crystal  symmetry  method  remark  heat of formation [eV atom⁻¹]
tetragonal CoPtAs  No. 129  LDA  doubtful: it includes the strain energy of another functional's geometry  -0.19
NaCa4Ta3O12  Im-3m  r²SCAN  -  -3.01
orthorhombic SrBiF5  No. 71  PBEsol  -  -2.95
monoclinic Mg2Ge2NSb3  No. 5  PET-MAD-S 1.6 (machine-learned potential)  -  -0.14
Ru3Co3Pt2Ni2  P4mm  MACE-MPA-0 (machine-learned potential)  -  0.07
Zr2FeRh  P4/mmm  MACE-MPA-0 (machine-learned potential)  -  -0.50
tetragonal NbTa2Fe3  No. 123  PET-OMat-S (machine-learned potential)  -  -0.11
tetragonal V4Fe5Ge  No. 123  OFR2  -  -0.14
rhombohedral SnGe12Si  No. 160  r²SCAN  -  0.03
orthorhombic V3GaN  No. 63  HSE06  -  -0.76
trigonal SrCu2GeSb2  No. 164  r²SCAN  -  -0.23
rhombohedral TiSiC2  No. 160  RPA@r2SCAN  -  0.40